{"formula": "Sm2NiPtO6", "sg": "P21/c", "xc": "r²SCAN+U", "shear modulus of elasticity [GPa]": 68, "Young's modulus of elasticity [GPa]": 183}
{"formula": "Ca2Si", "sg": "Fm-3m", "xc": "r²SCAN", "magnetic moment per atom [μB per atom]": 0.00}
{"formula": "V3C", "sg": "Immm", "xc": "r²SCAN", "volume per atom [Å³ per atom]": 11.4}
{"formula": "MnTiO4", "sg": "P2_1/c", "xc": "r²SCAN+U", "magnetic moment per atom [μB per atom]": 0.00}
{"formula": "Mn4Fe2Ga3", "sg": "I4/mmm", "case": "double counting: fixed, bands: r2scan, kelvin: 600, wavelength: 5000", "xc": "r²SCAN+DMFT at 600 K with a fixed double counting, paramagnetic, from the conductivity under 0.5 eV", "effective plasma frequency ωp from the DMFT optical spectral weight below 0.5 eV [eV]": 3.64}
{"formula": "RbLiMoO4", "sg": "Cc", "xc": "r²SCAN with the gap of HSE06, with independent particles", "extinction coefficient k of the film at 532 nm": 0.00, "real part of the film's complex refractive index at 532 nm": 1.75}
{"formula": "Ti6Sn2P", "sg": "P-62m", "xc": "r²SCAN", "formation enthalpy [eV per atom]": -0.67}
{"formula": "Ti4NbIn3", "sg": "I4/mmm", "xc": "r²SCAN", "formation enthalpy [eV per atom]": -0.23}
{"formula": "Zr5TiN6", "sg": "C2/m", "xc": "r²SCAN", "volume per atom [Å³ per atom]": 11.7}
{"formula": "Hf2PdAu3", "sg": "P4mm", "xc": "r²SCAN", "magnetic moment per atom [μB per atom]": 0.00}
{"formula": "Ca3Sc2Ge3O12", "sg": "Ia-3d", "xc": "r²SCAN", "bulk elastic modulus [GPa]": 131}
{"formula": "La2SnSe", "sg": "R-3m", "case": "temperature: 300", "xc": "r²SCAN", "remark": "without scattering by electrons; metallic, and in good metals electrons carry most of the heat; the lattice part leaves out scattering by electrons, so may be too high", "κL along the highest-κ direction at room temperature (r2SCAN, BTE) [W m-1 K-1]": 7.57, "average lattice thermal conductivity κL at room temperature without isotope scattering (Boltzmann transport equation, r2SCAN) [W m-1 K-1]": 7.60, "κph,a (300 K, r2SCAN BTE) [W m-1 K-1]": 7.57, "b-axis κl at room temperature obtained by solving the BTE with the r²SCAN functional [W m-1 K-1]": 7.57, "lattice contribution to the c-axis thermal conductivity at room temperature from Boltzmann transport theory at the r2SCAN level [W m-1 K-1]": 7.27}
{"formula": "CaGa2Te4", "sg": "Cccm", "case": "temperature: 300", "xc": "HSE", "lattice thermal conductivity along the most conductive direction at room temperature from the Boltzmann transport equation with HSE06 [W m-1 K-1]": 1.77, "isotropic average of κl at room temperature in the absence of isotopic disorder (HSE06 Boltzmann transport calculation) [W m-1 K-1]": 1.12, "4-phonon scattering normalised by total scattering for heat-transporting modes at room temperature (phonon Boltzmann equation, HSE06 hybrid DFT) [%]": 10.4, "mean free path above which phonons carry half of the heat at room temperature (Boltzmann transport, HSE06) [nm]": 13.4, "phonon thermal conductivity along a at room temperature from the BTE with HSE06 force constants [W m-1 K-1]": 1.77, "κ_lat along the b axis at room temperature from the phonon Boltzmann equation in HSE06 [W m-1 K-1]": 0.81}
{"formula": "Al4Cr2O9", "sg": "P-3c1", "xc": "r²SCAN+U", "bulk elastic modulus [GPa]": 249}
{"formula": "Sc4SbTe4", "sg": "C2/m", "xc": "r²SCAN+rVV10", "bulk elastic modulus [GPa]": 51}
{"formula": "Ge2Te3", "sg": "C2/m", "xc": "evGW0", "calculated Eg [eV]": 1.93}